{"formula": "bare RuAl(110)", "case": "C atom (bonded to 2 H, C and Al, and to Ru of the surface; C-C 1.53 Å, C-Al 2.20 Å, C-surface Ru 2.32 Å) of intact adsorbed AlEt3, coverage 1.00 per nm²", "xc": "PBEsol ΔSCF on r2SCAN+rVV10 geometries", "remark": "its lab check passed, but had no case like this", "core-level C 1s binding energy (from the Fermi level, calibrated to one measured line) [eV]": 284.20}
{"formula": "Ru_Ti defect 1.0 Å beneath the Si-terminated (111) surface of C54-TiSi2", "case": "axes a < b < c", "xc": "BEEF-vdW on rescaled rev-vdW-DF2 geometries", "remark": "the same calculation in rev-vdW-DF2 missed its lab check on pure metals; the clean surface is partly reconstructed", "substitution energy (Ru taken from solid Ru, Ti returned to solid Ti) [eV]": -0.16, "segregation energy (from the like site 4.7 Å deep, negative if this site is favored) [eV]": -0.75}
{"formula": "wurtzite AlN", "sg": "P63mc", "case": "H on N's site, charge -1, 1 unpaired electron, H relaxed off the site, like an interstitial beside a vacancy, no free-carrier scattering, 1e20 defects/cm³", "xc": "HSE06 (partly with r2SCAN force constants) + T-matrix and Boltzmann transport", "remark": "the same calculation in r2SCAN missed its lab check on dopants that give free carriers; the defect's scattering is probably a little low; leaves out scattering by the defect's spin or reorientation; the change in the bonds probably reaches beyond the atoms calculated; from a small supercell, whose images affect the defect strongly; rough, as a distortion around the defect is nearly unstable", "mean phonon-defect scattering rate (2 THz) [ns⁻¹]": 13, "mean phonon-defect scattering rate (3 THz) [ns⁻¹]": 290, "mean phonon-defect scattering rate (4 THz) [ns⁻¹]": 120, "mean phonon-defect scattering rate (6 THz) [ns⁻¹]": 160, "mean phonon-defect scattering rate (8 THz) [ns⁻¹]": 120, "mean phonon-defect scattering rate (12 THz) [ns⁻¹]": 170}
{"formula": "hydroxylated α-Al2O3(0001) surface with 15.3 bridging OH groups per nm²", "case": "Cl atom (bonded to B; accepting 2 H bonds from O; one of 3 alike) of intact adsorbed BCl3, coverage 0.73 per nm²", "xc": "r2SCAN on r2SCAN+rVV10 geometries", "remark": "a bond of the surface opens", "Bader charge of Cl (ground state) [e]": -0.71, "Bader charge of Cl (with the core hole, counting its charge) [e]": 0.03, "adsorbate's gain of Bader electrons with the core hole (which overstates the charge transfer)": 0.14, "range of the initial-state Cl 2p3/2 shifts over the like atoms (highest less lowest) [eV]": 0.23}
{"formula": "β-Si3N4(0001) with 6.0 NH2 and 6.0 NH per nm²", "case": "Cl atom (bonded to Al; one of 3 alike) of intact adsorbed AlCl3, coverage 0.67 per nm²", "xc": "HSE06 ΔSCF on r2SCAN+rVV10 geometries", "remark": "its lab check passed, but had no case like this", "core-level Cl 2p3/2 binding energy (from the vacuum level of the adsorbate-free surface, calibrated to one measured line) [eV]": 203.16}
{"formula": "the gas-phase ion-pair formation e⁻ + HfF2(OH) → HfF2⁺ + OH⁻ + e⁻", "xc": "r2SCAN-D4//ωB97X-D3(BJ)", "remark": "not checked against measurements", "thermochemical threshold energy at 0 K [eV]": 11.58}
{"formula": "4H-SiC (P63mc) with N on 2.78% of the C sites (1.3×10²¹ cm⁻³)", "case": "periodic array of neutral dopants, site beside 4 Si (hexagonal), at the undoped r2SCAN lattice, site symmetry 3m, no spin-orbit coupling", "xc": "HSE06 on r2SCAN geometries", "remark": "not checked against measurements; another form is close in energy, and other methods may prefer it", "Fermi level above the conduction band edge (undoped host with as many electrons in jellium) [eV]": 0.384}
{"formula": "bare Mo(110) surface", "case": "methanethiol adsorbed, 1.12 nm² cell, gas at 10 Pa", "xc": "transition-state theory on r2SCAN+rVV10", "log10 of the equilibrium fractional coverage by the intact molecule, ignoring reactions (250 °C)": 0.0}
{"formula": "reaction Ru(acac)2(CO)2* → Ru(acac)(CO)2* + acac* on Ru(0001) precovered with 7.5 H per nm²", "case": "1.59 nm² cell, acac: acetylacetonate", "xc": "rev-vdW-DF2", "remark": "this method missed its lab check on clean surfaces' barriers; the saddle is mainly another motion than the bond's breaking", "activation barrier from the adsorbed reactant [eV]": 0.67}
{"formula": "an isolated pair of neutral He and Ir atoms", "case": "lowest electronic state found, relative to the separate atoms", "xc": "scalar-relativistic MP2", "remark": "not checked against measurements; lacks spin-orbit coupling, which matters here", "interaction energy (1.2 Å apart) [eV]": 5.135, "interaction energy (1.3 Å apart) [eV]": 3.026, "interaction energy (1.4 Å apart) [eV]": 2.024, "interaction energy (1.6 Å apart) [eV]": 1.315, "interaction energy (1.8 Å apart) [eV]": 0.768, "interaction energy (2 Å apart) [eV]": 0.504}
{"formula": "amorphous-phase InGaZnO4", "case": "O atom (bonded to 2 Ga and 1 Zn; 2.72 Å from the defect) at an O vacancy holding one H (charge -1; as H on metal; the missing O was bonded to 2 Ga and 1 Zn; nearest metals Ga at 1.9 Å, Zn at 2.5 Å, Ga at 2.9 Å, Ga at 3.1 Å and In at 3.6 Å)", "xc": "HSE06 on r2SCAN geometries", "remark": "such values missed their lab check; a learned potential made the glass; metals trap two of the electrons, and in HSE06 such forms are almost never as stable as charge +1; includes a lasting rearrangement of the glass", "quadrupole coupling C_Q of ¹⁷O [MHz]": 6.23}
{"formula": "(31-40) 180° domain wall in wurtzite GaN", "case": "an IDB* with a kink every 3½ cells, whose step moves those kinks, at +5% biaxial strain across the polar axis", "xc": "HSE06 on r2SCAN+rVV10 geometries", "remark": "not checked against measurements", "wall energy [mJ/m²]": 255.1, "barrier for the whole wall to move one step [mJ/m²]": 110.1}
{"formula": "AuGa", "sg": "Pnma", "case": "r2SCAN structure, axes b < a < c", "xc": "HSE06 + Boltzmann transport with a constant mean free path", "remark": "not checked against measurements", "transverse orbital magnetoresistance Δρ/ρ (averaged over three axes, with field times mean free path at 100 T nm) [%]": 1.9, "transverse orbital magnetoresistance Δρ/ρ (averaged over three axes, with field times mean free path at 1000 T nm) [%]": 42, "longitudinal orbital magnetoresistance Δρ/ρ (averaged over three axes, with field times mean free path at 100 T nm) [%]": 0.79, "longitudinal orbital magnetoresistance Δρ/ρ (averaged over three axes, with field times mean free path at 1000 T nm) [%]": 15}
{"formula": "otherwise H-passivated (110) surface of Si", "case": "band of the Si-H stretch of SiH bonded to Si (one mode per cell) at the reacting site after the step Si2H5* → SiH* + SiH4(g) (at two bonded surface atoms (Si-Si2H5 and Si-H)), 1.3 nm² cell", "xc": "GGA-PBEsol", "remark": "not checked against measurements; the product may have lower forms", "infrared intensity (per cell, field normal to the surface) [km/mol]": 1.6}
{"formula": "fcc aluminum", "case": "substitutional vanadium dopant adjacent to a single vacancy, in the lowest form on its migration path", "xc": "GGA-PBEsol", "remark": "this method missed its lab check", "relaxation volume [Å³]": -12.2}
{"formula": "the gas-phase dissociation CH2ClBr → CH2Br + Cl", "xc": "CCSD(T)//ωB97X-D3(BJ)", "remark": "not checked against measurements", "bond dissociation energy at 0 K [eV]": 3.33}
{"formula": "α-cristobalite SiO2(101) with a single-silanol density of 4.9 nm⁻²", "case": "band of the bend of OH bonded to Si (mixed with the Si-O stretch of OH bonded to Si; 2 modes per cell) at the reacting site before the step O-HfCl3* + NH3 → O-HfCl2(NH2)* + HCl (earlier: HfCl4 binds at O-H and loses Cl as HCl), 1.6 nm² cell", "xc": "rev-vdW-DF2", "remark": "such values missed their lab check in r2SCAN+rVV10", "harmonic wavenumber (intensity-weighted mean) [cm-1]": 891}
{"formula": "a-SiC:H with 42 at.% H (modeled as Si40C44H60)", "case": "one HF molecule, at one cell's bottleneck, centred 1.13 Å from the nearest atom of the undisturbed glass, closest contact H to H 1.68 Å", "xc": "transition-state theory on r2SCAN+rVV10", "remark": "not checked against measurements; the glass is a bond-switching model; uncertain by an order of magnitude or more; a real film may be far more permeable", "log10 of the permeability in mol/(m s Pa) (that cell's, dilute gas, 200 °C)": -22.5, "log10 of the permeability in mol/(m s Pa) (that cell's, dilute gas, 400 °C)": -20.2}
{"formula": "m-hafnia", "case": "cobalt interstitial defect, net spin 2 μB at charge +1 and 1 μB at charge 0, in a metastable form at charge +1", "xc": "r2SCAN meta-GGA", "remark": "this method missed its lab check", "transition level above valence band (+1/0) [eV]": 3.37, "transition level below conduction band (+1/0) [eV]": 1.22}
{"formula": "orthorhombic ordered Hf0.5Zr0.5O2", "sg": "Cmmm, #65", "case": "germanium substitutional on zirconium", "xc": "DD-RSH-CAM", "lowest stable charge [e]": -2}
{"formula": "a Ga dangling bond (backed by two As and one O) near the interface of Al2O3 on Ga-terminated GaAs(001)", "case": "0.5 Å into the GaAs from interface 2, the lower cation-terminated (001) face of GaAs against Al2O3, total charge 0, reaction: Ga• + H2 → Ga-H + H", "xc": "RPBE", "remark": "one path at one site in one model; the released atom ends up bonded, not free; not checked against measurements", "energy of the initial state relative to the neutral dangling bond alone and H2 in the gas [eV]": 0.60, "energy of the transition state relative to the neutral dangling bond alone and H2 in the gas [eV]": 1.31, "energy of the final state relative to the neutral dangling bond alone and H2 in the gas [eV]": 1.00, "reaction energy from separated reactants to separated products [eV]": 1.63}
{"formula": "an isolated pair of neutral Mn and Os atoms", "case": "lowest electronic state found, relative to the separate atoms", "xc": "scalar-relativistic r2SCAN", "remark": "not checked against measurements; lacks spin-orbit coupling, which matters here", "interaction energy (1 Å apart) [eV]": 130.7, "interaction energy (1.1 Å apart) [eV]": 76.24, "interaction energy (1.2 Å apart) [eV]": 43.41, "interaction energy (1.3 Å apart) [eV]": 23.85, "interaction energy (1.4 Å apart) [eV]": 12.38, "interaction energy (1.5 Å apart) [eV]": 5.813}
{"formula": "initially unpassivated, dimerized germanium (100) in the buckled p(2×2) structure, after adsorbing 9.4 bromine atoms per nm²", "case": "removal of one surface atom as GeBr2(g), 1.28 nm² cell", "xc": "RPBE//r2SCAN+rVV10", "remark": "not checked against measurements; a rebuilt layer, which a real surface needn't reach; an upper bound", "removal energy (at the easiest site found, with any ligands taken from the surface) [eV]": -0.18}
{"formula": "orthorhombic Sc3P2", "sg": "Pnma, #62", "xc": "RPBE//rev-vdW-DF2", "remark": "not checked against measurements", "harmonic enthalpy of formation at 298 K (from solid Sc and black phosphorus) [eV/atom]": -1.277}